r²SCAN run on Rh₃Sn₄(10-11) in R-3m, rhombohedral, 10.5 Å film finished: nearest-neighbor distance averaged over all atoms = 2.641 Å, vertical distance between the film's topmost and bottommost nuclei = 8.912 Å, shortest nearest-neighbor distance = 2.600 Å